Compound; System; Theory; Remark; Result
parallel bilayer of boron phosphide on WS2 in AbA Ab stacking; anion positions in capital letters, lowest plane first, strained to remove the lattice mismatch; DFT (LDA); not checked against measurements; "energy relative to AbA Bc stacking 41.53 meV per unit cell; interlayer spacing d (between the facing atomic planes) 3.538 Å; out-of-plane potential difference (top minus bottom, in vacuum) 64.0 mV"
parallel bilayer of boron phosphide on MoS2 midway between AbA Bc and AbA Ca stacking; anion positions in capital letters, lowest plane first, strained to remove the lattice mismatch; RPA@PBEsol on r²SCAN+rVV10 geometries; "not checked against measurements; sensitive to the layer spacing, which this method didn't relax"; energy relative to AbA Bc stacking 22.84 meV per unit cell